{"compound": "SrCa3Pt", "space_group": "Cm", "method": "r2SCAN meta-GGA", "mean Bader charge (Sr) [e]": 0.86, "mean Bader charge (Ca) [e]": 0.69, "mean Bader charge (Pt) [e]": -2.92}
{"compound": "CsF₆HfTl", "space_group": "P312", "method": "r2SCAN meta-GGA", "mean Bader charge (Cs) [e]": 0.95, "mean Bader charge (Tl) [e]": 0.90, "mean Bader charge (Hf) [e]": 2.89, "mean Bader charge (F) [e]": -0.79}
{"compound": "IrMg₅Pd₄", "space_group": "P4/mmm", "method": "r2SCAN meta-GGA", "mean Bader charge (Mg) [e]": 1.59, "mean Bader charge (Ir) [e]": -1.93, "mean Bader charge (Pd) [e]": -1.51}
{"compound": "MnZn₅", "space_group": "Cm", "method": "r2SCAN meta-GGA", "mean Bader charge (Mn) [e]": 0.37, "mean Bader charge (Zn) [e]": -0.07}